Computed values

zinc-blende GeSi (F-43m), Be on Ge's site
functional: r2SCAN meta-GGA
Bader charge on Be for defect charge state q = -2: 1.48 e

hydroxylated m-HfO₂(-111) with 2.3 terminal and 2.3 bridging OH groups per nm², band of the antisymmetric Hf-O stretch of O bonded to three Hf (mixed with the antisymmetric Hf-O stretch of O bonded to two Hf; skeletal bend at Hf bonded to seven O; one mode per cell) at the reacting site before the step (O)2HfCl2* + H2O → (O)2HfCl(OH)* + HCl (earlier: HfCl4 binds at O-H and loses Cl as HCl, then the grafted group loses Cl as HCl to another O-H), 1.3 nm² surface cell
functional: DFT (PBEsol)
remark: not checked against measurements; less sure, as it couples to atoms that were held
infrared intensity I_⊥ (per cell, field perpendicular to the surface plane): 22 km/mol